* MgH4O2I2 [C2/m, monoclinic], Te replacing I (TeI), on 1 of 6 sublattice sites: DFT (LDA) net spin moment of the cell 0.999 μB, largest spin moment on one atom 0.366 μB
* Sr2CaI6 [C2/m, monoclinic], isolated sheet, 1L: DFT (LDA) ionization potential 7.0 eV
* BaSr2O [Fd-3m, cubic]: DFT (r2SCAN) computed gap between filled and empty levels 0.000 eV
* PtNi3Si2 [P4mm, tetragonal], Al replacing Si (AlSi) (next to 5 Ni and 4 Pt), on 1 of 8 sublattice sites: r2SCAN+SOC density of states within about 0.4 eV of the Fermi level 0.211 states/eV per atom
* RbZnP(11-20) slab [P-6m2, hexagonal], 10.1 Å slab: DFT (r2SCAN) computed smallest direct gap 1.511 eV
* SrMgPt2Sn(1 0 0) slab [I-4m2, tetragonal], 8.7 Å slab: DFT (LDA) work function 3.8 eV
* YAsS [Pnma], (010) surface, 3.8 Å film: HISS computed band gap 1.4 eV
* CoPt3 [Pm-3m, cubic]: rev-vdW-DF2 density of states within about 0.4 eV of the Fermi level 1.334 states/eV per atom, spin polarisation near the Fermi level -43.30 %, largest spin moment on one atom 1.825 μB [measured: ordered moment 1.64 μB (L1_2 ordered, for Co, bulk, chemically ordered, polarized neutron scattering)]
* TiMo2Ge6 [C222, orthorhombic]: DFT (r2SCAN) energy of formation -0.2 eV per atom
* CaCuSb(11-20) slab [P6_3/mmc, hexagonal], 8.8 Å slab: DFT (r2SCAN) electron affinity 3.0 eV
* KCl2(0 1 0) slab [C2/m, monoclinic], 4.3 Å slab: DFT (LDA) (remark: doubtful: it includes the strain energy of another functional's geometry) surface energy 0.3 J/m²
* Ru2Al3 [I4/mmm]: hybrid DFT (HSE06) density of states within about 0.4 eV of the Fermi level 0.202 states/eV per atom
* Sn2Pt2SSe7 [Cm, monoclinic], isolated sheet, 2-layer: hybrid DFT (HSE06) computed band gap 1.6 eV
* Cr3CN [Cmcm], O substituting for N, 1 in 6: hybrid DFT (HSE06) substitution energy -1.7 eV
* BaSrAl2(1 1 0) slab [Cmcm, orthorhombic], 8.8 Å slab: rev-vdW-DF2 density of states within about 0.2 eV of the Fermi level 1.154 states/eV per atom
* titanium dioxide-II [Pbcn, orthorhombic], Co replacing Ti (CoTi), doped with 25% cobalt: DFT (r2SCAN) net spin moment of the cell 1 μB, largest spin moment on one atom 0.722 μB